First-principles data

HSE06+D3 predicts that C6H6Br2N2O in P-1 has a calculated lowest direct band-gap energy E_dir of 4.017 eV.
HSEsol gives tetragonal silver gallium disulfide (+3% uniaxial strain along [100]) a calculated lowest direct band-gap energy E_dir of 2.128 eV. As measured, unstrained AgGaS2 (chalcopyrite, I-42d) has a band gap of 2.73 eV (300 K).
GLLB-SC predicts that OsC4O4 in Ibam has a calculated lowest direct band-gap energy E_dir of 3.604 eV.
DD-r2SCANH gives Ba2PbTeO6 in C2/m a calculated lowest direct band-gap energy E_dir of 4.825 eV.
HSE06+D3(BJ) gives Ga5Al3Se7S in P3m1 (+4.5% shear strain between [11-20] and [0001]) a calculated lowest direct band-gap energy E_dir of 1.761 eV.
DFT-HSE06 gives ordered Cd0.5Zn0.5SiO3 in P3m1 a calculated lowest direct band-gap energy E_dir of 1.671 eV and a median photon energy of the optical transitions of 10.85 eV.
TASK predicts that a freestanding sheet of anhydrous magnesium chloride (MgCl2) (-0.5% biaxial strain in its plane) (remark: doubtful: the result may have an error that comes from the set-up or the analysis) has a calculated lowest direct band-gap energy E_dir of 8.881 eV.
DFT-r2SCAN gives Ga4In3P6As in R3m (+3% biaxial strain in the (0001) plane) a calculated lowest direct band-gap energy E_dir of 0.740 eV.